Computed values

compound & method & remark & formation energy (against CH4(g), SiH4(g), HF(g) and H2(g)) [eV] \\
\hline
SiFCH$_3$ on Si-terminated TaSi$_2$(10$\bar{1}$2) & optB88-vdW//rev-vdW-DF2 & the same calculation in rev-vdW-DF2 missed its lab check & -1.46 \\